DFT results

We ran PBEsol on Mg4SeTe3 (I-42m) (-0.8% biaxial strain in the (001) plane) (remark: without LO-TO splitting) and found that its highest-frequency Γ mode without LO–TO splitting is 295 1/cm.